Computed values

PBEsol gives AlMn₂ScAs in I4mm, no. 107 (antiferromagnetic order between adjacent (001) planes) a calculated E_g of 0.0 eV.